- KTlBeF6 [P21/m]: DFT-r2SCAN main component V_zz of the EFG tensor at Be -0.152 ×10²¹ V/m², asymmetry parameter η of the Be EFG tensor 0.89, magnitude of the Be quadrupole coupling constant 0.194 MHz, highest pure quadrupole resonance frequency of beryllium 0.109 MHz
- NaAuO2 (sodium aurate) [Cmcm]: DFT-r2SCAN main component V_zz of the EFG tensor at Na -0.75 ×10²¹ V/m², asymmetry parameter η of the Na EFG tensor 0.63, magnitude of the Na quadrupole coupling constant 1.89 MHz, highest pure quadrupole resonance frequency of sodium 1.01 MHz, main component V_zz of the EFG tensor at O -14.9 ×10²¹ V/m², asymmetry parameter η of the O EFG tensor 0.24
- MoRhP2 [P63/mmc]: DFT-r2SCAN main component V_zz of the EFG tensor at Mo -2.17 ×10²¹ V/m², asymmetry parameter η of the Mo EFG tensor 0.00, magnitude of the Mo quadrupole coupling constant 1.15 MHz, highest pure quadrupole resonance frequency of molybdenum 0.346 MHz, main component V_zz of the EFG tensor at Rh -1.65 ×10²¹ V/m², asymmetry parameter η of the Rh EFG tensor 0.00
- MgNiRuP2 [I-4m2]: DFT-r2SCAN main component V_zz of the EFG tensor at P -2.01 ×10²¹ V/m², asymmetry parameter η of the P EFG tensor 0.61
- Pb2SnS3 [Imm2]: r2SCAN+rVV10 main component V_zz of the EFG tensor at Pb -1.39 ×10²¹ V/m², asymmetry parameter η of the Pb EFG tensor 0.26, main component V_zz of the EFG tensor at Sn -0.79 ×10²¹ V/m², asymmetry parameter η of the Sn EFG tensor 0.86
- Hg2Zn2O2(SO4)2·H2O [Pbcm]: DFT-r2SCAN main component V_zz of the EFG tensor at Zn -1.15 ×10²¹ V/m², asymmetry parameter η of the Zn EFG tensor 0.63, magnitude of the Zn quadrupole coupling constant 3.39 MHz, highest pure quadrupole resonance frequency of zinc 0.954 MHz, main component V_zz of the EFG tensor at H 2.94 ×10²¹ V/m², asymmetry parameter η of the H EFG tensor 0.10
- KFe2As2 [I4/mmm]: DFT-r2SCAN main component V_zz of the EFG tensor at As 3.95 ×10²¹ V/m², asymmetry parameter η of the As EFG tensor 0.30, magnitude of the As quadrupole coupling constant 29.7 MHz, highest pure quadrupole resonance frequency of arsenic 15.1 MHz
- RbTlSe5 [Cm]: r2SCAN+rVV10 main component V_zz of the EFG tensor at Rb -2.50 ×10²¹ V/m², asymmetry parameter η of the Rb EFG tensor 0.32, magnitude of the Rb quadrupole coupling constant 8.08 MHz, highest pure quadrupole resonance frequency of rubidium 4.11 MHz, main component V_zz of the EFG tensor at Tl -9.13 ×10²¹ V/m², asymmetry parameter η of the Tl EFG tensor 0.57
- BaH2TeO2F4 [Pmn21]: DFT-r2SCAN main component V_zz of the EFG tensor at Ba -6.80 ×10²¹ V/m², asymmetry parameter η of the Ba EFG tensor 0.76, magnitude of the Ba quadrupole coupling constant 38.8 MHz, highest pure quadrupole resonance frequency of barium 21.2 MHz, main component V_zz of the EFG tensor at H 3.60 ×10²¹ V/m², asymmetry parameter η of the H EFG tensor 0.10
- SrPtGa3 [Cmcm]: DFT-r2SCAN main component V_zz of the EFG tensor at Sr 2.14 ×10²¹ V/m², asymmetry parameter η of the Sr EFG tensor 0.83, magnitude of the Sr quadrupole coupling constant 15.8 MHz, highest pure quadrupole resonance frequency of strontium 2.48 MHz
- Tl2PbHg2Se4 [C2/m]: r2SCAN+rVV10 main component V_zz of the EFG tensor at Tl -3.46 ×10²¹ V/m², asymmetry parameter η of the Tl EFG tensor 0.52, main component V_zz of the EFG tensor at Pb 23.0 ×10²¹ V/m², asymmetry parameter η of the Pb EFG tensor 0.05
- Cs3In2P3 [P21/m]: r2SCAN+rVV10 main component V_zz of the EFG tensor at In -10.6 ×10²¹ V/m², asymmetry parameter η of the In EFG tensor 0.75, magnitude of the In quadrupole coupling constant 198 MHz, highest pure quadrupole resonance frequency of indium 31.5 MHz
- LaSn2Se4 [Cmcm]: r2SCAN+rVV10 main component V_zz of the EFG tensor at La 11.6 ×10²¹ V/m², asymmetry parameter η of the La EFG tensor 0.77, magnitude of the La quadrupole coupling constant 57.9 MHz, highest pure quadrupole resonance frequency of lanthanum 11.6 MHz, main component V_zz of the EFG tensor at Sn -6.04 ×10²¹ V/m², asymmetry parameter η of the Sn EFG tensor 0.24
- Hf2BiAs [R3m]: DFT-r2SCAN main component V_zz of the EFG tensor at Bi -2.50 ×10²¹ V/m², asymmetry parameter η of the Bi EFG tensor 0.00, magnitude of the Bi quadrupole coupling constant 25.5 MHz, highest pure quadrupole resonance frequency of bismuth 4.25 MHz, main component V_zz of the EFG tensor at As 0.62 ×10²¹ V/m², asymmetry parameter η of the As EFG tensor 0.00
- WCr4Ir [F-43m]: DFT-r2SCAN main component V_zz of the EFG tensor at W -0.29 ×10²¹ V/m², asymmetry parameter η of the W EFG tensor 0.00, main component V_zz of the EFG tensor at Cr -2.07 ×10²¹ V/m², asymmetry parameter η of the Cr EFG tensor 0.04, magnitude of the Cr quadrupole coupling constant 7.51 MHz, highest pure quadrupole resonance frequency of chromium 3.76 MHz
- TlSe-type In0.5Ga0.5Se [I4/mcm]: r2SCAN+rVV10 main component V_zz of the EFG tensor at In -22.4 ×10²¹ V/m², asymmetry parameter η of the In EFG tensor 0.00, magnitude of the In quadrupole coupling constant 417 MHz, highest pure quadrupole resonance frequency of indium 69.6 MHz, main component V_zz of the EFG tensor at Ga -0.26 ×10²¹ V/m², asymmetry parameter η of the Ga EFG tensor 0.00
- SrSn(IO3)6 [R-3]: DFT-r2SCAN main component V_zz of the EFG tensor at I -59.8 ×10²¹ V/m², asymmetry parameter η of the I EFG tensor 0.48, magnitude of the I quadrupole coupling constant 994 MHz, highest pure quadrupole resonance frequency of iodine 286 MHz
- Ca3Mg7Al2 [R-3m]: DFT-r2SCAN main component V_zz of the EFG tensor at Al -2.31 ×10²¹ V/m², asymmetry parameter η of the Al EFG tensor 0.00, magnitude of the Al quadrupole coupling constant 8.19 MHz, highest pure quadrupole resonance frequency of aluminum 2.46 MHz
- PdSnSe4 [P2/m]: r2SCAN+rVV10 main component V_zz of the EFG tensor at Sn -4.50 ×10²¹ V/m², asymmetry parameter η of the Sn EFG tensor 0.34
- Ca2BiInO6 [R-3]: DFT-r2SCAN main component V_zz of the EFG tensor at Ca 4.67 ×10²¹ V/m², asymmetry parameter η of the Ca EFG tensor 0.00, magnitude of the Ca quadrupole coupling constant 4.61 MHz, highest pure quadrupole resonance frequency of calcium 0.987 MHz, main component V_zz of the EFG tensor at Bi -5.17 ×10²¹ V/m², asymmetry parameter η of the Bi EFG tensor 0.00
- Cu7Ag [C2/m]: DFT-r2SCAN main component V_zz of the EFG tensor at Ag 0.75 ×10²¹ V/m², asymmetry parameter η of the Ag EFG tensor 0.25
- Sr2EuTl3 [P4/mmm]: DFT-r2SCAN main component V_zz of the EFG tensor at Sr -0.51 ×10²¹ V/m², asymmetry parameter η of the Sr EFG tensor 0.19, magnitude of the Sr quadrupole coupling constant 3.75 MHz, highest pure quadrupole resonance frequency of strontium 0.623 MHz, main component V_zz of the EFG tensor at Eu 1.50 ×10²¹ V/m², asymmetry parameter η of the Eu EFG tensor 0.02
- PdGa2I6Br2 [C2/m]: r2SCAN+rVV10 main component V_zz of the EFG tensor at Ga 6.29 ×10²¹ V/m², asymmetry parameter η of the Ga EFG tensor 0.81, magnitude of the Ga quadrupole coupling constant 26.0 MHz, highest pure quadrupole resonance frequency of gallium 14.3 MHz, main component V_zz of the EFG tensor at Br 43.9 ×10²¹ V/m², asymmetry parameter η of the Br EFG tensor 0.02
- La2Au4ZnSi3 [P-4m2]: DFT-r2SCAN main component V_zz of the EFG tensor at La 5.02 ×10²¹ V/m², asymmetry parameter η of the La EFG tensor 0.83, magnitude of the La quadrupole coupling constant 25.0 MHz, highest pure quadrupole resonance frequency of lanthanum 4.96 MHz, main component V_zz of the EFG tensor at Zn -2.55 ×10²¹ V/m², asymmetry parameter η of the Zn EFG tensor 0.00
- Sr2Rh2ZnGa [Ibam]: DFT-r2SCAN main component V_zz of the EFG tensor at Zn 1.12 ×10²¹ V/m², asymmetry parameter η of the Zn EFG tensor 0.11, magnitude of the Zn quadrupole coupling constant 3.32 MHz, highest pure quadrupole resonance frequency of zinc 0.992 MHz, main component V_zz of the EFG tensor at Ga -0.69 ×10²¹ V/m², asymmetry parameter η of the Ga EFG tensor 0.25
- LaVNiP2 [I-4m2]: DFT-r2SCAN main component V_zz of the EFG tensor at La -3.21 ×10²¹ V/m², asymmetry parameter η of the La EFG tensor 0.00, magnitude of the La quadrupole coupling constant 16.0 MHz, highest pure quadrupole resonance frequency of lanthanum 3.42 MHz, main component V_zz of the EFG tensor at V 0.87 ×10²¹ V/m², asymmetry parameter η of the V EFG tensor 0.00
- Ca2Rh5ZnP2 [P4/mbm]: DFT-r2SCAN main component V_zz of the EFG tensor at Ca 2.14 ×10²¹ V/m², asymmetry parameter η of the Ca EFG tensor 0.96, magnitude of the Ca quadrupole coupling constant 2.11 MHz, highest pure quadrupole resonance frequency of calcium 0.407 MHz, main component V_zz of the EFG tensor at Zn 1.72 ×10²¹ V/m², asymmetry parameter η of the Zn EFG tensor 0.00
- Rb2NaLuI6 [Fm-3m]: r2SCAN+rVV10 main component V_zz of the EFG tensor at Rb 0.00 ×10²¹ V/m², main component V_zz of the EFG tensor at Na 0.00 ×10²¹ V/m², main component V_zz of the EFG tensor at Lu 0.00 ×10²¹ V/m², main component V_zz of the EFG tensor at I 15.3 ×10²¹ V/m², asymmetry parameter η of the I EFG tensor 0.00, magnitude of the I quadrupole coupling constant 254 MHz
- LaPt4Zn [P-6m2]: DFT-r2SCAN main component V_zz of the EFG tensor at La 7.84 ×10²¹ V/m², asymmetry parameter η of the La EFG tensor 0.00, magnitude of the La quadrupole coupling constant 39.0 MHz, highest pure quadrupole resonance frequency of lanthanum 8.37 MHz, main component V_zz of the EFG tensor at Zn -9.03 ×10²¹ V/m², asymmetry parameter η of the Zn EFG tensor 0.00
- RbInGa2Cl8 [P-3]: r2SCAN+rVV10 main component V_zz of the EFG tensor at Rb 0.043 ×10²¹ V/m², asymmetry parameter η of the Rb EFG tensor 0.00, magnitude of the Rb quadrupole coupling constant 0.140 MHz, highest pure quadrupole resonance frequency of rubidium 0.070 MHz, main component V_zz of the EFG tensor at In -3.42 ×10²¹ V/m², asymmetry parameter η of the In EFG tensor 0.00
- SmPS [Pnma]: DFT-r2SCAN main component V_zz of the EFG tensor at P -11.2 ×10²¹ V/m², asymmetry parameter η of the P EFG tensor 0.64
- CaTiIr2Si [I-4m2]: DFT-r2SCAN main component V_zz of the EFG tensor at Ca 3.64 ×10²¹ V/m², asymmetry parameter η of the Ca EFG tensor 0.00, magnitude of the Ca quadrupole coupling constant 3.59 MHz, highest pure quadrupole resonance frequency of calcium 0.769 MHz, main component V_zz of the EFG tensor at Ti 1.10 ×10²¹ V/m², asymmetry parameter η of the Ti EFG tensor 0.00